Simulation summary

[r²SCAN+rVV10] restructured clean m-HfO2(001) after adsorption of 5.7 HCl molecules per nm², 1.05 nm² slab cell (remark: a rebuilt layer, which a real surface needn't reach; from a provisional projection): mean ICOHP in the starting surface of the hafnium–oxygen back bonds that remain intact, surface Hf subsequently bonded to 1 added Cl = -5.20 eV, average Hf-O back-bond ICOHP after surface modification (unbroken bonds, surface Hf with 1 added Cl) = -4.76 eV